DFT results

DFT-PBEsol predicts that InGa3N3As (Cm, #8) (remark: doubtful: the cell and its end members may not have kept one structure) has an energy of mixing from In4N3As and Ga4N3As in the Cm structure of 55.84 meV/atom.